Simulation summary

Cu3As5TeO18 (P321) | r2SCAN meta-GGA | heat of formation -1.1 eV per atom